Computed values

vacuum-separated Hf0.5Zr0.5O2 (100) slab containing 6 cation planes and constructed from the non-centrosymmetric orthorhombic structure (space group Pca2_1), [001] polar axis, layer-by-layer Hf/Zr ordering, peroxide-type O adsorption on both faces (2 added O per face per 26 Å²); HSE06 on r²SCAN+rVV10 geometries (remark: not checked against measurements; the k-mesh can miss a band edge); ionisation energy (polarization's positive face): 8.69 eV; ionisation energy (polarization's negative face): 8.85 eV; electron affinity (polarization's positive face): 4.22 eV; electron affinity (polarization's negative face): 4.38 eV; calculated band gap (counting any surface states): 4.47 eV
a free-standing (001) film of 6 cation layers cut from polar orthorhombic (Pca21) HfO2, polar axis c, at -1.5% biaxial strain, with 1 × (OH⁻ added on the positive face and H⁺ added on the negative face) per 25 Å² cell; one-shot HSE06 on r²SCAN+rVV10 orbitals and geometries (remark: this method missed its lab check; sensitive to the arrangement of H; the k-mesh can miss a band edge); ionisation energy (from the bulk band edge, polarization's positive face): 7.63 eV; ionisation energy (from the bulk band edge, polarization's negative face): 7.97 eV